Computed values

We ran DFT (r2SCAN) on Ni substituting for Co in CoAg2Al2 [R3m] (1 in 7) and found that its unit-cell parameter a is 2.830 angstrom, its lattice parameter c is 32.80 angstrom, its mean dopant-site bond length (CN = 12) is 2.736 angstrom and its relative change in volume per atom is 0.126 %. We ran DFT (LDA) on ordered Zr0.5Ti0.5As [P63mc, No. 186] and found that its electronic density of states near the Fermi level (within about 0.2 eV) is 0.409 states/eV per atom. When Sr4SSe3 [Cmmm] is calculated with hybrid DFT (HSE06), the V/N is 30.0 Å^3/atom. We ran DFT (r2SCAN) on a neutral Pt-on-Ga antisite in VPtGa [Cmcm] (24-atom cell, from the pure elements) and found that its formation enthalpy is 0.18 eV. We ran MS-PBEl on an arsenic substitutional on germanium in V7Ge [Pm-3, No. 200] (site fraction 1/4) and found that its electronic density of states near the Fermi level (within about 0.4 eV) is 0.988 states/eV per atom. We ran DFT-PBEsol on PdTiZr [P4/mmm, No. 123] and found that its V/N is 17.5 Å^3/atom. When Bi2Mn2Ra [I4/mmm, No. 139] is calculated with DFT-PBEsol (remark: doubtful: the average over energy may be far from the value at the Fermi level itself, and can even change the other way), the electronic density of states near the Fermi level (within about 0.4 eV) is 0.298 states/eV per atom. We ran DFT (r2SCAN) on a germanium substitutional on arsenic (site 1 of 2) in AgBa8As5 [I-4, No. 82] (5% Ge doping) (remark: doubtful: differences from other cells or methods may come from unequal k-meshes, smearings or other settings) and found that its maximum local spin moment is 0.511 Bohr magnetons. When a (100)-oriented surface of Ni3Sb [I4/mmm, No. 139] (5.5 Å slab) is calculated with hybrid DFT (HSE06), the electronic density of states near the Fermi level (within about 0.2 eV) is 0.591 states/eV per atom. We ran PET-OMat-S (machine-learned potential) on Rh2AsBi [P21/c, No. 14] and found that its arithmetic mean of the Voigt and Reuss shear moduli is 37.34 GPa, its Hill Young's modulus E_H is 100.7 GPa, its VRH Poisson's ratio is 0.349, its longitudinal sound speed in the polycrystalline material is 3.869 km s⁻¹, its transverse acoustic velocity v_T in polycrystalline form is 1.863 km s⁻¹ and its elastic Debye temperature θ_D is 234.1 K. We ran DFT (r2SCAN) on Sn substituting for As (site 2 of 2) in Ga6P3As2Sb [Cm] (1 in 6) (remark: doubtful) and found that its substitution energy is 1.79 eV. We ran DFT-PBEsol on HgLiK2F6 [Fm-3m, No. 225] (remark: doubtful) and found that its transverse acoustic velocity v_T in polycrystalline form is 1.751 km s⁻¹ and its elastic Debye temperature θ_D is 241.0 K. When a neutral vacant iridium site in Au3Ir2Hf3 [P-62m, No. 189] (supercell of 24 atoms) is calculated with r2SCAN+D3(BJ), the electronic density of states near the Fermi level (within about 0.4 eV) is 0.515 states/eV per atom. We ran rVV10 on a neutral selenium-on-tellurium antisite defect (site 1 of 2) in ordered W0.5Mo0.5S0.5SeTe0.5 [P3m1, No. 156] (48-atom host supercell, chemical potentials taken from the elemental phases) and found that its formation enthalpy is -0.96 eV. When Au4PtY5 [P4/mmm, No. 123] is calculated with DFT-PBEsol, the B_0 is 101 GPa. We ran DFT-PBEsol on CoFeAs [P-62m, No. 189] and found that its unit-cell parameter a is 5.888 angstrom and its lattice parameter c is 3.542 angstrom. We ran r2SCAN+D3(BJ) on a (110)-oriented surface of CuPd2Sc3 [P4/mmm, No. 123] (4.6 Å slab) and found that its surface energy per unit area is 1.59 J m⁻². When ZrNbMn4 [P-3m1] is calculated with DFT (r2SCAN) (remark: doubtful: the cells may be in different spin or electronic states, so their differences needn't come from the stated change), the B_0 is 89 GPa. We ran rev-vdW-DF2 on a (0001)-oriented surface of In2Ni2Mg3 [R-3m, No. 166] (13.9 Å slab) and found that its electronic density of states near the Fermi level (within about 0.2 eV) is 0.412 states/eV per atom. We ran OFR2 on ZnIr3Fe2 [P4/mmm, No. 123] and found that its electronic density of states near the Fermi level (within about 0.2 eV) is 0.873 states/eV per atom, its spin polarization ratio near the Fermi energy is 7.57 % and its maximum local spin moment is 2.009 Bohr magnetons. We ran DFT (r2SCAN) on the (100) surface of Hf2NiSi2 [P4/mbm] (9.2 Å film) and found that its electron work function is 3.66 eV. We ran mBEEF on Cu2YCaGe2 [P-3m1, No. 164] and found that its electronic density of states near the Fermi level (within about 0.4 eV) is 0.453 states/eV per atom. When a (100)-oriented surface of TiHoGe [P4/nmm, No. 129] (4.0 Å slab) is calculated with DFT-PBEsol, the surface energy per unit area is 1.45 J m⁻². We ran r2SCAN+D3(BJ) on Ga substituting for Zn in Cu2ZnSnO4 [Pmm2] (1 in 4) and found that its unit-cell parameter a is 5.410 angstrom, its b is 10.91 angstrom, its lattice parameter c is 4.051 angstrom, its mean dopant-site bond length (CN = 4) is 1.885 angstrom and its relative change in volume per atom is -0.828 %. We ran DFT (r2SCAN) on neutral interstitial vanadium in TlGeVCl6 [P312, No. 149] (27-atom host supercell, chemical potentials taken from the elemental phases) and found that its formation enthalpy is -1.71 eV. When AgPtMn2 [F222, No. 22] is calculated with DFT (r2SCAN), the V/N is 15.7 Å^3/atom. When CuAg [R-3m, No. 166] is calculated with PET-OMat-S (machine-learned potential), the B_0 is 106 GPa. We ran r2SCAN+D3(BJ) on Br substituting for S in Cu2ZnSiS2Te2 [C2] (1 in 8) and found that its substitution energy is 1.62 eV. When a film with its surfaces parallel to the (101) planes of InZn2Hf3 (~12 Å thick ({301} of the parent tetragonal lattice), outermost Zn replaced by Cu) is calculated with DFT-PBEsol, the avg. NN distance r_NN is 2.816 angstrom, the vertical height h between the lowest and highest atoms is 10.23 angstrom and the shortest interatomic distance between a substituted site and the remainder of the film is 2.696 angstrom. We ran DFT-PBEsol on ZnMgGeO4 [Imma, No. 74] and found that its static k value is 10.6. We ran hybrid DFT (HSE06) on a (11-20)-oriented surface of ordered Mg0.5Cd0.5Te [R3m, No. 160] (4.6 Å slab) and found that its IP is 6.15 eV. We ran DFT (r2SCAN) on the (100) surface of MgCuZn2Se4 [I-42m] (11.2 Å film) and found that its surface energy per unit area is 0.57 J m⁻².